TlCaBiF<sub>6</sub> (P-31c, #163) | DFT-r2SCAN | electrons per atom (filled shells, Bi 6p) 1.0 | band centre from the valence band top (filled shells, Bi 6p) -4.20 eV | electrons per atom (filled shells, F 2p) 5.7 | band centre from the valence band top (filled shells, F 2p) -2.93 eV
NiCoMnTe3 (P21/m) | r2SCAN+rVV10 | electrons per atom (filled shells, Te 5s) 1.9 | band centre from the Fermi level (filled shells, Te 5s) -11.65 eV | electrons per atom (filled shells, Te 5p) 4.4 | band centre from the Fermi level (filled shells, Te 5p) -3.35 eV
Ti<sub>3</sub>Nb<sub>3</sub>Ir<sub>2</sub> (R32, #155) | DFT-r2SCAN | electrons per atom (filled shells, Ti 3d) 2.9 | band centre from the Fermi level (filled shells, Ti 3d) -1.53 eV | electrons per atom (filled shells, Nb 4d) 4.3 | band centre from the Fermi level (filled shells, Nb 4d) -2.07 eV | electrons per atom (filled shells, Ir 5d) 7.8 | band centre from the Fermi level (filled shells, Ir 5d) -3.32 eV
KAgCrBr<sub>6</sub> (P312, #149) | r2SCAN+U+rVV10 | electrons per atom (filled shells, Br 4p) 5.4 | band centre from the Fermi level (filled shells, Br 4p) -2.25 eV
Mo3Cr3Ga2 (Pmm2) | DFT-r2SCAN | electrons per atom (filled shells, Ga 4p) 2.4 | band centre from the Fermi level (filled shells, Ga 4p) -3.35 eV
LiPbUS<sub>4</sub> (Imma, #74) | DFT-r2SCAN | electrons per atom (filled shells, S 3p) 4.6 | band centre from the valence band top (filled shells, S 3p) -2.19 eV
Mg<sub>2</sub>Ni<sub>2</sub>Ga (C2/c, #15) | DFT-r2SCAN | electrons per atom (filled shells, Ni 3d) 9.0 | band centre from the Fermi level (filled shells, Ni 3d) -1.76 eV | electrons per atom (filled shells, Ga 4s) 1.5 | band centre from the Fermi level (filled shells, Ga 4s) -6.84 eV | electrons per atom (filled shells, Ga 4p) 3.1 | band centre from the Fermi level (filled shells, Ga 4p) -3.34 eV
Cr<sub>3</sub>Fe<sub>3</sub>GeAs<sub>2</sub> (P-62m, #189) | DFT-r2SCAN | electrons per atom (filled shells, Cr 3d) 5.0 | band centre from the Fermi level (filled shells, Cr 3d) -2.03 eV | electrons per atom (filled shells, Fe 3d) 6.8 | band centre from the Fermi level (filled shells, Fe 3d) -2.48 eV | electrons per atom (filled shells, Ge 4s) 1.4 | band centre from the Fermi level (filled shells, Ge 4s) -9.92 eV